When Ba₃SiO (No. 140) (temperature: 300, bands: hse06, doping: 20) is calculated with Boltzmann transport at a constant relaxation time (r2SCAN's bands fitted to HSE06's, with spin-orbit coupling), the thermopower at 300 K for hole doping of 10²⁰ cm⁻³ within the constant scattering time approximation is 113 μV K⁻¹, the p-type conductivity mass at 300 K and a doping level of 10²⁰ cm⁻³ is 0.39 m₀, the Nv*K* for holes (p = 10²⁰ cm⁻³, T = 300 K) is 3.5, the maximum p-type power factor at 300 K (τ = 10 fs) is 9.5 μW/(cm K²), the (S²σ)_max for hole doping along the highest-PF axis (CRTA, τ = 10 fs, T = 300 K) is 11.0 μW/(cm K²) and the peak σS² along the most favourable axis relative to σS² along the least favourable axis at equal p-type doping (300 K) is 1.3.

When HfMoTe₂S₂ (No. 164) (temperature: 300, bands: hse06, doping: 20) is calculated with Boltzmann transport at a constant relaxation time (r2SCAN's bands fitted to HSE06's, with spin-orbit coupling), the thermopower at 300 K for hole doping of 10²⁰ cm⁻³ within the constant scattering time approximation is 116 μV K⁻¹, the p-type conductivity mass at 300 K and a doping level of 10²⁰ cm⁻³ is 1.14 m₀, the Nv*K* for holes (p = 10²⁰ cm⁻³, T = 300 K) is 1.4, the maximum p-type power factor at 300 K (τ = 10 fs) is 4.9 μW/(cm K²), the (S²σ)_max for hole doping along the highest-PF axis (CRTA, τ = 10 fs, T = 300 K) is 7.3 μW/(cm K²) and the peak σS² along the most favourable axis relative to σS² along the least favourable axis at equal p-type doping (300 K) is 1000.

When Li₂LaScHg₂Sb₄ (No. 164) (temperature: 300, bands: hse06, doping: 20) is calculated with Boltzmann transport at a constant relaxation time (r2SCAN's bands fitted to HSE06's, with spin-orbit coupling), the thermopower at 300 K for hole doping of 10²⁰ cm⁻³ within the constant scattering time approximation is 49 μV K⁻¹, the p-type conductivity mass at 300 K and a doping level of 10²⁰ cm⁻³ is 0.29 m₀, the Nv*K* for holes (p = 10²⁰ cm⁻³, T = 300 K) is 1.4, the maximum p-type power factor at 300 K (τ = 10 fs) is 2.0 μW/(cm K²), the (S²σ)_max for hole doping along the highest-PF axis (CRTA, τ = 10 fs, T = 300 K) is 3.4 μW/(cm K²) and the peak σS² along the most favourable axis relative to σS² along the least favourable axis at equal p-type doping (300 K) is 1.4.

When Ba₂Sr₄Ge₃N₄ (No. 68) (temperature: 300, bands: hse06, doping: 20) is calculated with Boltzmann transport at a constant relaxation time (r2SCAN's bands fitted to HSE06's, with spin-orbit coupling), the thermopower at 300 K for hole doping of 10²⁰ cm⁻³ within the constant scattering time approximation is 174 μV K⁻¹, the p-type conductivity mass at 300 K and a doping level of 10²⁰ cm⁻³ is 0.86 m₀, the Nv*K* for holes (p = 10²⁰ cm⁻³, T = 300 K) is 3.8, the maximum p-type power factor at 300 K (τ = 10 fs) is 12.8 μW/(cm K²), the (S²σ)_max for hole doping along the highest-PF axis (CRTA, τ = 10 fs, T = 300 K) is 19.6 μW/(cm K²) and the peak σS² along the most favourable axis relative to σS² along the least favourable axis at equal p-type doping (300 K) is 29.8.

When MoSiSe₄ (No. 164) (temperature: 300, bands: hse06, doping: 20) is calculated with Boltzmann transport at a constant relaxation time (r2SCAN's bands fitted to HSE06's, with spin-orbit coupling), the thermopower at 300 K for hole doping of 10²⁰ cm⁻³ within the constant scattering time approximation is 83 μV K⁻¹, the p-type conductivity mass at 300 K and a doping level of 10²⁰ cm⁻³ is 1.06 m₀, the Nv*K* for holes (p = 10²⁰ cm⁻³, T = 300 K) is 0.4, the maximum p-type power factor at 300 K (τ = 10 fs) is 2.4 μW/(cm K²), the (S²σ)_max for hole doping along the highest-PF axis (CRTA, τ = 10 fs, T = 300 K) is 4.5 μW/(cm K²) and the peak σS² along the most favourable axis relative to σS² along the least favourable axis at equal p-type doping (300 K) is 1.0.

When TiMoTeSeS₂ (No. 164) (temperature: 300, bands: hse06, doping: 20) is calculated with Boltzmann transport at a constant relaxation time (r2SCAN's bands fitted to HSE06's, with spin-orbit coupling), the thermopower at 300 K for hole doping of 10²⁰ cm⁻³ within the constant scattering time approximation is 97 μV K⁻¹, the p-type conductivity mass at 300 K and a doping level of 10²⁰ cm⁻³ is 1.56 m₀ and the Nv*K* for holes (p = 10²⁰ cm⁻³, T = 300 K) is 0.4.